DFT results

| crystal | case | method | remark | non-dissociative adsorption energy (negative if bound) [eV] |
|---|---|---|---|---|
| amorphous Ta2O5 with 4.7 OH per nm² | MoCl5 adsorbed on a full inhibitor layer of aniline (bound by aniline + OH* → C6H6N* + H2O; 3.9 per nm²), 1.27 nm² cell | r2SCAN+rVV10 | not checked against measurements; its electronic state is in doubt; one patch of a glass that a learned potential made; the adsorbed precursor is ionized, so this holds only at about one per cell; the slab has a lower form | -0.93 |
| clean W(110) surface | Mo(C6H6)2 adsorbed on a full inhibitor layer of acetylacetone (enol) (bound by Hacac → C5H7O2* + ½ H2; 2.7 per nm²), 1.48 nm² surface unit cell | optB88-vdW//r2SCAN+rVV10 | not checked against measurements; a structure isn't fully relaxed | -0.76 |
| methylated amorphous SiO2 with 2.8 × 10¹⁴ Si-CH3/cm² and 1.4 × 10¹⁴ OH/cm² (SiOCH model) | bis(cyclopentadienyl)ruthenium adsorbed on a full inhibitor layer of (dimethylamino)trimethylsilane (bound by SiMe3(NMe2) + H* → SiC3H9* + C2H7N; 0.7 per nm²), 1.45 nm² surface unit cell | HSE06-D3(BJ)//r2SCAN+rVV10 | not checked against measurements; one patch of a glass that a learned potential made; the slab may have a lower form | -0.71 |
| amorphous HfO2 with 6.7 OH per nm² | HfCl4 adsorbed on a full inhibitor layer of butylamine (bound by BuNH2 + OH* → C4H10N* + H2O; 4.2 per nm²), 1.19 nm² cell | optB88-vdW//r2SCAN+rVV10 | not checked against measurements; it binds more strongly between the inhibitors; one patch of a glass that a learned potential made | -0.75 |
| amorphous Al2O3 with 7.2 OH per nm² | isopropoxodimethylaluminium adsorbed on a full inhibitor layer of acetylacetone (enol) (bound by Hacac + OH* → C5H7O2* + H2O; 3.6 per nm²), less one molecule per cell,, 1.11 nm² cell | HSE06-D3(BJ)//r2SCAN+rVV10 | not checked against measurements; a better pose may have been missed; one patch of a glass that a learned potential made; the slab has a lower form | -1.34 |
| clean Cu(111) surface | methoxo(methyl)bis(methylcyclopentadienyl)hafnium adsorbed on a full inhibitor layer of ethanol (bound by EtOH → C2H5O* + ½ H2; 4.7 per nm²), less one molecule per cell,, 1.48 nm² surface unit cell | r2SCAN+rVV10 | not checked against measurements; the inhibitors move aside, over an unknown barrier | -0.95 |
| bare Ru(0001) | bis(cyclopentadienyl)ruthenium adsorbed on a full inhibitor layer of acetic acid (bound by AcOH → C2H3O2* + ½ H2; 7.6 per nm²), less one molecule per cell,, 1.57 nm² cell | rev-vdW-DF2//r2SCAN+rVV10 | not checked against measurements | -0.40 |
| β-phase Si3N4(0001) covered by 6.0 OH and 6.0 NH per nm² | tricarbonyl(1,3-cyclohexadiene)ruthenium adsorbed, 1.50 nm² surface unit cell | rev-vdW-DF2//r2SCAN+rVV10 | not checked against measurements; the slab has a lower form | -0.53 |
| pristine (100) surface of TiN | tetrakis(dimethylamido)hafnium adsorbed on a full inhibitor layer of butanal (bound by butanal → C4H7O* + ½ H2; 5.6 per nm²), less one molecule per cell,, 1.78 nm² surface unit cell | r2SCAN+rVV10 | not checked against measurements | -0.84 |
| clean Mo(110) surface | MoCl5 adsorbed on a full inhibitor layer of butylamine (bound by BuNH2 → C4H10N* + ½ H2; 5.9 per nm²), 1.54 nm² surface unit cell | rev-vdW-DF2//r2SCAN+rVV10 | not checked against measurements; it binds more strongly between the inhibitors; the adsorbed precursor is ionized, so this holds only at about one per cell | -1.32 |